DFT results

## Au₃NbSe₂S₂ [Cmm2]
PBE results
calculated band gap: 0.42 eV

## BAlPSb [Pmm2], neutral point defect B_{P}, vs. pure elements, 32 atoms/cell
PBE results
remark: doubtful
defect formation energy: 0.25 eV